DFT results

Q: What does r2SCAN give for tetragonal MoPt₂Au (space group P4/mmm) (lattice parameters set to MoPt₂Cu values)?
A: The lowest optical phonon at the zone centre (negative if imaginary) is 103.4 cm⁻¹.

Task: estimate the r2SCAN result for rhombohedral Rb₂AuBr (space group R3̄m).
Answer: lowest optical phonon at the zone centre (negative if imaginary) 48.63 cm⁻¹, mean electronic relative permittivity 2.983, long-wavelength refractive index (mean over directions) 1.727 and birefringence (extraordinary less ordinary index) -0.039

Q: What does PBEsol give for tetragonal ZnSc₄Zr (space group P4/mmm)?
A: The lowest optical phonon at the zone centre (negative if imaginary) is 70.89 cm⁻¹, the resistivity from phonons at 300 K (in the basal plane) is 69.30 μΩ cm, the resistivity from phonons at 300 K (along c) is 86.60 μΩ cm, the electron-phonon coupling constant λ is 0.458 and the electrons' mean free path at 300 K is 2.353 nm.

Q: What does r2SCAN give for Sr3LaFe4C4 (space group I4mm) (on the lattice of Ca3LaFe4C4)?
A: The lowest optical phonon at the zone centre (negative if imaginary) is 73.25 cm⁻¹.

Q: What does r2SCAN give for rhombohedral HgPb₃Se₃Te (space group R3m)?
A: The lowest optical phonon at the zone centre (negative if imaginary) is 32.40 cm⁻¹.

Q: What does r2SCAN give for SrThF6 (space group Fm-3m)?
A: The lowest optical phonon at the zone centre (negative if imaginary) is 25.75 cm⁻¹, the mean electronic relative permittivity is 1.796, the long-wavelength refractive index (mean over directions) is 1.340 and the birefringence (extraordinary less ordinary index) is 0.000.

Q: What does PBEsol give for hexagonal Y₂In (space group P6₃/mmc) (uniaxial strain ε = +1.2% along [11̄00])?
A: The lowest optical phonon at the zone centre (negative if imaginary) is 64.00 cm⁻¹.

Task: estimate the PBEsol result for orthorhombic YRuCu (space group Imma) (+2% biaxial strain parallel to (001)).
Answer: lowest optical phonon at the zone centre (negative if imaginary) 113.1 cm⁻¹

Task: estimate the LDA result for trigonal Sn₂Zn₂S₃Se (space group P3m1).
Answer: lowest optical phonon at the zone centre (negative if imaginary) -35.06 cm⁻¹

Task: estimate the r2SCAN+D4 result for SrHOI (space group P63mc) (-3% biaxial strain in the (0001) plane).
Answer: lowest optical phonon at the zone centre (negative if imaginary) 32.54 cm⁻¹, mean electronic relative permittivity 3.383, long-wavelength refractive index (mean over directions) 1.839 and birefringence (extraordinary less ordinary index) -0.013

Q: What does r2SCAN give for monoclinic Li₂AcGaSe₃S (space group Cm)?
A: The lowest optical phonon at the zone centre (negative if imaginary) is 74.01 cm⁻¹, the mean electronic relative permittivity is 5.785 and the long-wavelength refractive index (mean over directions) is 2.405.

Task: estimate the r2SCAN result for tetragonal Cd₄S₂SeTe (space group P4̄m2).
Answer: lowest optical phonon at the zone centre (negative if imaginary) 32.97 cm⁻¹, mean lattice thermal conductivity at 300 K 4.869 W/(m K), lattice thermal conductivity across the c axis at 300 K 5.351 W/(m K), lattice thermal conductivity along the c axis at 300 K 3.905 W/(m K) and mean lattice thermal conductivity at 300 K with a single isotope of each element 4.952 W/(m K)

Task: estimate the PET-OMat-S (machine-learned potential) result for ZrNbIn (space group I4mm).
Answer: lowest optical phonon at the zone centre (negative if imaginary) 152.5 cm⁻¹

Task: estimate the PBEsol result for monoclinic CsTlIn₂Cl₄ (space group P2/m).
Answer: lowest optical phonon at the zone centre (negative if imaginary) -62.25 cm⁻¹, mean electronic relative permittivity 4.235 and long-wavelength refractive index (mean over directions) 2.058

Q: What does r2SCAN give for tetragonal Ba₂HfS₄ (space group I4/mmm) (-0.75% biaxial strain parallel to (001))?
A: The lowest optical phonon at the zone centre (negative if imaginary) is 60.20 cm⁻¹, the mean electronic relative permittivity is 6.155 and the long-wavelength refractive index (mean over directions) is 2.481.

Task: estimate the PBEsol result for rhombohedral Mo₂AuC (space group R3m).
Answer: lowest optical phonon at the zone centre (negative if imaginary) 85.93 cm⁻¹, resistivity from phonons at 300 K (in the basal plane) 36.96 μΩ cm, resistivity from phonons at 300 K (along c) 57.22 μΩ cm, electron-phonon coupling constant λ 0.734 and electrons' mean free path at 300 K 2.478 nm

Q: What does r2SCAN give for 4H-Ag (space group P63/mmc)?
A: The lowest optical phonon at the zone centre (negative if imaginary) is 49.53 cm⁻¹.

Task: estimate the PBEsol result for InGa6N4Sb3 (space group Cm).
Answer: lowest optical phonon at the zone centre (negative if imaginary) 34.59 cm⁻¹

Q: What does PET-OMat-S (machine-learned potential) give for cubic Mn₃CrRu₄ (space group Im3̄m)?
A: The lowest optical phonon at the zone centre (negative if imaginary) is 72.91 cm⁻¹.

Q: What does PBEsol give for orthorhombic Ga (space group Cmcm) (at 6 GPa)?
A: The lowest optical phonon at the zone centre (negative if imaginary) is 57.54 cm⁻¹.

Task: estimate the r2SCAN+D3(BJ)-ATM result for monoclinic BiGaO₃ (space group Cm).
Answer: lowest optical phonon at the zone centre (negative if imaginary) 85.45 cm⁻¹, mean electronic relative permittivity 5.118 and long-wavelength refractive index (mean over directions) 2.262

Task: estimate the MACE-MPA-0 (machine-learned potential) result for trigonal Co₂AlSi₂ (space group P3̄m1).
Answer: lowest optical phonon at the zone centre (negative if imaginary) 172.8 cm⁻¹

Task: estimate the SG4 result for trigonal BaSrZn₂In₂ (space group P3̄m1).
Answer: lowest optical phonon at the zone centre (negative if imaginary) 58.30 cm⁻¹

Task: estimate the HSE06 result for K2TiRuC6 (space group Fm-3m).
Answer: lowest optical phonon at the zone centre (negative if imaginary) -226.6 cm⁻¹

Q: What does vdW-DF-cx give for orthorhombic Zn₃Al (space group Cmmm)?
A: The lowest optical phonon at the zone centre (negative if imaginary) is 79.79 cm⁻¹.

Task: estimate the PET-MAD-S 1.6 (machine-learned potential) result for tetragonal Ni₂B (space group I4/mcm) (at 3 GPa).
Answer: lowest optical phonon at the zone centre (negative if imaginary) 135.0 cm⁻¹

Q: What does LDA give for SiH3Br (space group Cmc21) (at 2 GPa)?
A: The lowest optical phonon at the zone centre (negative if imaginary) is 57.23 cm⁻¹.

Q: What does r2SCAN give for trigonal ZnSnSe (space group P3m1)?
A: The lowest optical phonon at the zone centre (negative if imaginary) is 38.75 cm⁻¹.

Q: What does PBEsol give for hexagonal ZnS (sheared by +2.25% between the [0001] and [11̄00] axes)?
A: The lowest optical phonon at the zone centre (negative if imaginary) is 69.08 cm⁻¹, the mean electronic relative permittivity is 6.025 and the long-wavelength refractive index (mean over directions) is 2.455.
Experiment gives unstrained ZnS (phase not stated) an electronic permittivity of 5.13 (square of refractive index). Experiment gives unstrained ZnS (β, F-43m) a refractive index of 2.36 (single crystal, at 600 nm).

Q: What does PET-OMat-S (machine-learned potential) give for orthorhombic MoW₃ (space group Immm)?
A: The lowest optical phonon at the zone centre (negative if imaginary) is 124.2 cm⁻¹.

Q: What does PET-MAD-S 1.6+D3(BJ) (machine-learned potential) give for rhombohedral MgInAlO₄ (space group R3m)?
A: The lowest optical phonon at the zone centre (negative if imaginary) is 124.0 cm⁻¹, the mean lattice thermal conductivity at 300 K is 25.15 W/(m K), the lattice thermal conductivity across the c axis at 300 K is 30.95 W/(m K), the lattice thermal conductivity along the c axis at 300 K is 13.56 W/(m K) and the mean lattice thermal conductivity at 300 K with a single isotope of each element is 25.36 W/(m K).

Task: estimate the PBEsol result for hexagonal LaCuSi (space group P6₃/mmc) (-4.5% [112̄0] uniaxial strain, lateral dimensions fixed).
Answer: lowest optical phonon at the zone centre (negative if imaginary) 75.27 cm⁻¹